Calculated properties

| formula | space group | method | remark | E_form [eV atom⁻¹] |
|---|---|---|---|---|
| Rh2B3 | P63/mmc | DFT-LDA | - | -0.16 |
| Hg2GaAlCl4 | Cm | HSE | doubtful: it includes the strain energy of another functional's geometry | -0.99 |
| ordered AlP0.8As0.2 | No. 166 | PET-OMAD-S (machine-learned potential) | - | -0.34 |
| Sr4GeTeSe4 | I4/m | N12 | - | -1.42 |
| TiTa3C4 | No. 12 | GGA-PBEsol | - | -0.77 |
| YCuPb | No. 194 | GGA-PBEsol | - | -0.40 |
| FeCo4Ni | No. 191 | GGA-PBEsol | - | 0.08 |
| Ti2Nb4Ni9 | No. 2 | GGA-PBEsol | - | -0.22 |